Calculated properties

cleavage of hydrogen from surface-bound CH₃CH₂CH₂N(CH₃)CH₃, with CH₃CHCH₂N(CH₃)CH₃ and H both staying adsorbed, on θ-CuAl₂(001) terminated by aluminum was studied in RPBE//rev-vdW-DF2 (remark: not checked against measurements), where its surface reaction energy ΔE, each adsorbate in its own cell equals 0.15 eV.
An O atom (bonded to 2 Ga and 2 Zn at 1.82 to 2.32 Å) in amorphous In-Ga-Zn oxide (In:Ga:Zn = 1:2:1) (defect-free, quenched sample 2) was studied in DFT-r2SCAN (remark: such values missed their lab check; a learned potential made the glass; the sign means little, as η is near 1), where its electric quadrupole coupling constant C_Q of the O-17 nucleus equals -3.50 MHz and its ηQ equals 0.96.
Within HSE06 on r2SCAN geometries, an In atom (bonded to 5 O at 2.07 to 2.31 Å) in a-In–Ga–Zn–O with cation ratio In:Ga:Zn = 2:1:1 (quenched structure 4, no defects) (remark: such values missed their lab check, which had only other elements; a learned potential made the glass) is found to have a C_Q(¹¹⁵In) of -247 MHz.
Zn on Ga's site in wurtzite GaN [P63mc] (charge -1, no free-carrier scattering, 1e20 defects/cm³) was studied in PBEsol (partly with r2SCAN force constants) + T-matrix and Boltzmann transport (remark: the same calculation in r2SCAN missed its lab check on dopants that give free carriers; the defect's scattering is probably a little low), where its phonon thermal conductivity normal to the c-axis at 300 K equals 179 W/m·K and its κL ∥ c at 300 K equals 177 W/m·K.
Within r2SCAN on r2SCAN+rVV10 geometries, a C atom (in C2H5Zn; bonded to 2 H, C and Zn) of reacted ZnEt2 (split into C2H5Zn (on Ir) and C2H5 (on Ir)) on p(2×2)-O/Ir(111) (0.25 ML, fcc hollow) (adsorbate coverage of 0.98 per nm²) (remark: other products may be lower) is found to have an atoms-in-molecules (AIM) charge on C in the ground state of -0.22 e, a Bader charge on core-ionised C, counting the hole's positive charge of -1.12 e and a ΔN_Bader of the adsorbate (core-hole state minus ground state, overestimates charge transfer) of 0.57.
A Ga atom (neighbours O at 1.90, 1.96, 1.98, 2.05, 2.09 and 2.11 Å; nearest metal In at 3.01 Å) in a-In–Ga–Zn–O with cation ratio In:Ga:Zn = 4:1:1 (quenched structure 3, no defects) was studied in DFT-r2SCAN (remark: not checked against measurements; a learned potential made the glass), where its initial-state Ga 1s binding energy relative to the average for gallium in the defect-free film equals -0.09 eV.
Within transition-state theory on rev-vdW-DF2//r2SCAN+rVV10, bis(cyclopentadienyl)ruthenium adsorbed on a full inhibitor layer of bis(dimethylamino)dimethylsilane (bound by SiMe2(NMe2)2 → SiC4H12N* + C2H6N*; 1.1 per nm²), less one molecule per cell, on pristine (100) surface of TiN (A = 1.78 nm², P = 10 Pa) (remark: not checked against measurements; with estimated vibrations) is found to have a log10(equilibrium coverage) of the molecularly adsorbed species at 250 °C, as a fraction of sites and with reactions neglected of -6.5.
Within r2SCAN+rVV10, wurtzite Al0.67Sc0.33N with Mg on 2.08% of the cation sites and Ti on 2.08% of the cation sites (stress-free, one quasi-random Al30Sc16TiMgN48 cell, lowest unconstrained path found for polarization reversal in 48 formula units) (remark: not checked against measurements) is found to have a polarization switching barrier of 58.4 meV per formula unit.
The reaction aniline → NHPh* + H* (by N-H scission, opening one of the surface's Si-N bonds) on β-Si₃N₄(0001) with 6.0 OH/nm² and 6.0 NH/nm² (surface cell area 1.50 nm²) was studied in ωB97M-V//r2SCAN+rVV10 (remark: not checked against measurements; the slab has a lower form), where its final-state energy with products adsorbed, relative to reactants at infinite separation equals 0.97 eV.
Within CCSD(T)//PBE0-D3(BJ), the gas-phase reaction RuH2(CO)4 → Ru(CO)4 + H2 (remark: not checked against measurements) is found to have a heat of reaction at 298 K (ΔH, negative if exothermic) of 108.9 kJ mol⁻¹.
RhCl(PF₃)₂_ads + BH₂_ads → Rh(PF₃)₂_ads + BH₂Cl_ads over Rh(211) was studied in harmonic transition-state theory on rev-vdW-DF2 (remark: this method missed its lab check on barriers; a bond is so stretched that an adsorbate may be little more than its pieces; the barrier may be far too high, as the path may not begin at the reactant's lowest pose; the path may not begin at the reactant's pose; only an estimate, as no saddle converged; further bonds break past the saddle), where its log10(kf/s⁻¹) at 200 °C, per site at unit coverages equals 3.7, its log10(kf/s⁻¹) at 300 °C, per site at unit coverages equals 5.2 and its log10(kf/s⁻¹) at 400 °C, per site at unit coverages equals 6.2.
the gas-phase reaction Sn(tBu)(NMe2)3 → SnH(tBu)(NMe2)2 + MeN=CH2 was studied in PBE0-D3(BJ), where its magnitude of the imaginary vibrational frequency at the first-order saddle point equals 748 1/cm, its TS C-H bond distance (cleaving bond) equals 1.689 angstrom, its TS Sn-N bond distance (cleaving bond) equals 2.417 angstrom and its Sn-H distance of the forming bond at the TS equals 1.963 angstrom.